W2MoPtTe8 [Pm, monoclinic] by DFT-r2SCAN (remark: doubtful: it includes the strain energy of another functional's geometry) → alloy formation enthalpy from the P21/m parent compounds WMoTe4 and WPtTe4 57.97 meV/atom